Computed values

Lu4SnGeTe2 (I-4) by DFT (PBEsol) (remark: doubtful: the gap is so narrow that the bands may be inverted) → electron effective mass 0.66 electron masses
Pb₈SeSTe₆ (#2) by DFT (r2SCAN) (remark: doubtful) → electron effective mass 0.15 electron masses
WSTe (#44), 2D sheet, 2L by r2SCAN+D3(BJ) → electron effective mass 0.44 electron masses
CaSnP₂O₈ (#12) by r2SCAN+rVV10 → electron effective mass 0.65 electron masses